Calculated properties

compound	case	functional	remark	shortest bond length W-W [Å]	longest bond length W-W [Å]	bond length W-C (to the adsorbate) [Å]
bare W(110) slab	surface W atom (bonded to 10 W, and to C of the adsorbate; level with the adsorbate-free surface's top heavy atom; one of 2 alike) beside the adsorbed product of the step RuCp2 → Ru(C5H5)* + C5H5*, adsorbed at an areal density of 0.88/nm²	r2SCAN+rVV10	the product may have lower forms	2.64	3.23	2.38